Calculated properties

zinc-blende InP [F-43m], Fe on In's site, neutral, 5 unpaired electrons by r2SCAN → displacement of Fe from the lattice site 0.00 Å
AlAs, iron substitutional on aluminum (Fe(Al)), charge-neutral, N↑ − N↓ = 5 by r2SCAN → displacement of Fe from the lattice site 0.00 Å
Si, iron substitutional (Fe(Si)), q = -1, spin S = 1/2 by r2SCAN (remark: rough, as its electronic state depends on the k-points) → displacement of Fe from the lattice site 0.08 Å
cubic BAs, iron substitutional on boron (Fe(B)), defect charge of +1 by r2SCAN → displacement of Fe from the lattice site 0.00 Å